Calculated properties

At the r2SCAN with independent particles and HSE06's gap level, CaTa2O6 (space group P-31m) (gap: HSE06, wavelength: 589, thickness: 500) shows a polarization-dependent absorption edge shift of 0.06 eV, a linear absorption coefficient at a wavelength of 589 nm of 0.00 per μm, a maximum theoretical power conversion efficiency (PCE) of a solar absorber layer 500 nm thick of 0.0 %, an electronic contribution to the relative permittivity at the independent-particle level of 3.92 and an Abbe coefficient of 36.9. According to r2SCAN+U with independent particles and r2SCAN+U's gap, the iron molybdenum oxide FeMoO₄ (space group P1̄) (gap: own, wavelength: 633, thickness: 200) has a polarization-dependent absorption edge shift of 0.26 eV, a linear absorption coefficient at a wavelength of 633 nm of 6.84 per μm, a maximum theoretical power conversion efficiency (PCE) of a solar absorber layer 200 nm thick of 24.1 % and an electronic contribution to the relative permittivity at the independent-particle level of 6.81.